Mg₂PdIn [P4/mmm] | MS2 | V/N 18.3 Å³ per atom
K₂PbZrSe₄ [P2/m], neutral K-on-Zr antisite defect, 32-atom cell | r²SCAN | theoretical largest energy gap near the Fermi level 1.385 eV | theoretical ε(lowest unoccupied) − ε(highest occupied) 0.000 eV